DFT results

* BaIrO6Si (P312), in the unit cell of BaIrGeO6: revTPSS average DOS within approximately ±0.2 eV of the Fermi level 0.429 states/eV per atom, spin polarization ratio near the Fermi energy 25.63 %, largest atomic spin magnetic moment 1.225 Bohr magnetons
* Au3Cu2 (P-3m1), +3.6% uniaxial strain along [11-20]: r2SCAN average DOS within approximately ±0.2 eV of the Fermi level 0.284 states/eV per atom, longitudinal stress in uniaxial tension (+) or compression (−) -0.002 GPa
* Li3Nb4 (P6/mmm): SOGGA average DOS within approximately ±0.2 eV of the Fermi level 1.027 states/eV per atom
* NiO3Sr (Pm-3m): AM05+U average DOS within approximately ±0.2 eV of the Fermi level 0.488 states/eV per atom
* BCo6Ti2 (Fm-3m): PBEsol average DOS within approximately ±0.2 eV of the Fermi level 0.838 states/eV per atom, spin polarization ratio near the Fermi energy 10.72 %, largest atomic spin magnetic moment 0.204 Bohr magnetons
* Y3Pt2Ag3 (P-62m): r2SCAN average DOS within approximately ±0.2 eV of the Fermi level 0.657 states/eV per atom
* Ru2Al3 (I4/mmm), -0.5% biaxial strain in the (001) plane: revTPSS average DOS within approximately ±0.2 eV of the Fermi level 0.260 states/eV per atom
* BMg2Pd6 (Fm-3m), +3% uniaxial deformation along [110]: MS-PBEl average DOS within approximately ±0.2 eV of the Fermi level 0.398 states/eV per atom, strain energy 5.866 meV per atom, longitudinal stress in uniaxial tension (+) or compression (−) 4.108 GPa
* CuClI (P-1), +1.5% uniaxial strain along [100]: r2SCAN+D3(BJ) average DOS within approximately ±0.2 eV of the Fermi level 0.552 states/eV per atom, strain energy 0.140 meV per atom, longitudinal stress in uniaxial tension (+) or compression (−) 0.252 GPa
* Ag2AlPbSe4 (I222): r2SCAN-L average DOS within approximately ±0.2 eV of the Fermi level 0.326 states/eV per atom
* S2Ta, two-dimensional structure, uniaxial strain εyy = +2.4%, y in-plane and ⊥ shortest lattice vector: r2SCAN average DOS within approximately ±0.2 eV of the Fermi level 0.783 states/eV per atom, strain energy 6.403 meV per atom, uniaxial stress as force per unit width (positive for tension) 2.668 N/m
* CaNPt (P4_2/mmc), in the unit cell of BaPtN: r2SCAN average DOS within approximately ±0.2 eV of the Fermi level 0.301 states/eV per atom, shear modulus (VRH average) 19.94 GPa, aggregate Young's modulus Y (VRH) 52.90 GPa, elastic stiffness coefficient c11 183.9 GPa, elastic stiffness coefficient c12 62.48 GPa, elastic stiffness coefficient c13 2.51 GPa
* ReS4Sn (C2/m), in the unit cell of SnReSe4: rVV10 average DOS within approximately ±0.2 eV of the Fermi level 0.612 states/eV per atom, spin polarization ratio near the Fermi energy 45.23 %, largest atomic spin magnetic moment 0.756 Bohr magnetons
* BiIn2Te (R-3m): LDA average DOS within approximately ±0.2 eV of the Fermi level 0.360 states/eV per atom, average vF 10.37 10⁵ m/s
* CoIrMo2 (P4/mmm): WC average DOS within approximately ±0.2 eV of the Fermi level 0.603 states/eV per atom, average vF 5.484 10⁵ m/s
* GaHf2Ni4Zn (P-3m1), +1.6% uniaxial deformation along [1-100]: mBEEF average DOS within approximately ±0.2 eV of the Fermi level 0.614 states/eV per atom